{"compound": "LuAgTe2 (lutetium silver telluride)", "space_group": "P-421m, no. 113", "system": "(100)-oriented surface, film thickness 13.7 Å", "method": "HISS", "calculated direct band gap [eV]": 1.793}
{"compound": "SrCaNI", "space_group": "R-3m", "system": "(11-20) surface, 5.8 Å film", "method": "HISS", "calculated direct band gap [eV]": 1.475}
{"compound": "Rb2K2CdP2 (rubidium potassium cadmium phosphide)", "space_group": "R-3m, no. 166", "method": "DFT-PBEsol", "calculated direct band gap [eV]": 0.932}
{"compound": "MgCd3S3Se", "space_group": "Cm", "system": "(010) surface, 6.2 Å film", "method": "DFT-HSE06", "calculated direct band gap [eV]": 2.936}
{"compound": "(100)-oriented Zn2GaNO2 surface", "space_group": "Cmc21, no. 36", "system": "film thickness 9.6 Å", "method": "DFT (LDA)", "calculated direct band gap [eV]": 1.438}
{"compound": "Y2HfO5 (yttrium hafnium oxide)", "space_group": "Cmcm, no. 63", "method": "DFT-HSE06", "calculated direct band gap [eV]": 5.960}
{"compound": "Ba2AuP (barium gold phosphide)", "space_group": "Fm-3m, no. 225", "system": "(110)-oriented surface, film thickness 8.3 Å", "method": "MS1", "calculated direct band gap [eV]": 0.533}
{"compound": "GaO", "space_group": "Immm", "system": "(010) surface, 9.9 Å film", "method": "HISS", "calculated direct band gap [eV]": 3.829}
{"compound": "(100)-oriented Cd2Zn3SSe4 surface", "space_group": "C2, no. 5", "system": "film thickness 18.2 Å", "method": "HISS", "calculated direct band gap [eV]": 2.051}
{"compound": "(001)-oriented Ga4SiO8 surface", "space_group": "C2/m, no. 12", "system": "film thickness 7.5 Å", "method": "DFT-HSE06", "calculated direct band gap [eV]": 2.756}
{"compound": "(11-20)-oriented Mg2Zn3S4Te surface", "space_group": "R3m, no. 160", "system": "film thickness 7.9 Å", "method": "DFT-HSE06", "calculated direct band gap [eV]": 3.047}
{"compound": "SrCaCr2O8", "space_group": "I-4m2", "system": "(100) surface, 3.7 Å film", "method": "HSEsol", "calculated direct band gap [eV]": 4.637}
{"compound": "MgHg2Te3 (magnesium mercury telluride)", "space_group": "Cmc21, no. 36", "method": "DFT-HSE06", "calculated direct band gap [eV]": 1.067, "hole eff. mass (directional harmonic avg.) [m_e]": 0.229}
{"compound": "InAlS2", "space_group": "I4/mcm", "system": "(100) surface, 3.9 Å film", "method": "DFT-HSE06", "calculated direct band gap [eV]": 1.016}
{"compound": "(100)-oriented ordered Mg0.4Zn0.6Se surface", "space_group": "I-4m2, no. 119", "system": "film thickness 4.1 Å", "method": "DFT-HSE06", "calculated direct band gap [eV]": 3.569}
{"compound": "YSiTe3", "space_group": "P-31m", "system": "sheet, 2 layers", "method": "HISS", "calculated direct band gap [eV]": 2.041, "hole eff. mass (directional harmonic avg.) [m_e]": 0.253}